DFT results

1. TaN [P-6m2], cleavage through a sheet of Cu on Ta sites in the (10-10) plane, WC-type structure, 2.95 Cu per nm² or 1 per 4 primitive cells of the plane, neutral cell, cut between atomic planes 1.70 Å apart, with N outermost on one side and Ta on the other: r2SCAN (remark: not checked against measurements; r2SCAN probably overstates the clean faces' magnetism; the clean faces are a reconstruction, which may need heat to form) change in relaxed ideal work of fracture per Cu atom (energy at the new surface minus that in the bulk, negative if embrittling) -0.56 eV, change in relaxed work of separation ΔW_sep/W_sep,0 relative to the pure crystal -6.4 %, relaxed cleavage energy (sum over both faces) 3.90 J m-2
2. Ru [#194], brittle cleavage along a (0001) sheet of Cu solutes occupying Ru lattice sites, Γ_Cu = 7.9 nm⁻² (1 per 2 primitive 2D cells), cell charge q = 0, cleaved between atomic planes spaced by 2.13 Å: r2SCAN (remark: this method missed its lab check; r2SCAN probably overstates the clean faces' magnetism) change in relaxed ideal work of fracture per Cu atom (energy at the new surface minus that in the bulk, negative if embrittling) -0.77 eV, change in relaxed work of separation ΔW_sep/W_sep,0 relative to the pure crystal -16.9 %